With DFT-r2SCAN, we obtain for NbPdZn2 [P4/mmm] a colour CIELAB (L*) of 73, a colour CIELAB (a*) of 11, a colour CIELAB (b*) of -2 and a colour CIELAB (C*) of 12.
Calculations on Pd2IrTe6 [P-31m] with r²SCAN+rVV10 yield a colour CIELAB (L*) of 81, a colour CIELAB (a*) of 2, a colour CIELAB (b*) of -2 and a colour CIELAB (C*) of 3.